Computed values

r2SCAN gives the (100) face of Nb-Rh-Pt compound Nb2Rh5Pt5 [No. 12] (film 10.4 angstroms in thickness) a mean distance to the nearest neighbour of 2.669 Å, a distance between the film's outermost nuclei of 10.12 Å and a shortest distance between two atoms of 2.601 Å.
r2SCAN predicts that the (0001) face of Ir-Rh-Cu compound IrRh3Cu3 [No. 176] (film 4.3 angstroms in thickness) has a mean distance to the nearest neighbour of 2.533 Å, a distance between the film's outermost nuclei of 2.136 Å and a shortest distance between two atoms of 2.528 Å.
r2SCAN predicts that a LaSO(110) slab [No. 64] (film 8.0 angstroms in thickness) has a mean distance to the nearest neighbour of 2.196 Å, a distance between the film's outermost nuclei of 7.224 Å and a shortest distance between two atoms of 2.087 Å.
PBEsol predicts that the (10-10) face of Ti-Ir-Co compound Ti3IrCo2 [No. 164] (film 3.7 angstroms in thickness) has a mean distance to the nearest neighbour of 2.328 Å, a distance between the film's outermost nuclei of 2.350 Å and a shortest distance between two atoms of 2.134 Å.
r2SCAN+D3(BJ) predicts that a sheet of NbW3S8 [Pm] (2 layers) has a mean distance to the nearest neighbour of 2.407 Å, a height between the outermost atoms of 9.208 Å and a mean spacing of the layers of 6.075 Å.
r2SCAN gives the (10-10) surface of Ga5AlN3As3 [P31m] (16.0 Å film) a mean distance to the nearest neighbour of 2.058 Å, a distance between the film's outermost nuclei of 15.50 Å and a shortest distance between two atoms of 1.868 Å.
HSE06 gives the (101) face of RbSrSb (rubidium strontium antimonide) [No. 129] (film 9.3 angstroms in thickness) a mean distance to the nearest neighbour of 3.443 Å, a distance between the film's outermost nuclei of 7.380 Å and a shortest distance between two atoms of 3.274 Å.
r2SCAN gives the (100) face of Zr-Ni-Al compound ZrNi2Al5 [No. 139] (film 6.0 angstroms in thickness) a mean distance to the nearest neighbour of 2.477 Å, a distance between the film's outermost nuclei of 4.146 Å and a shortest distance between two atoms of 2.311 Å.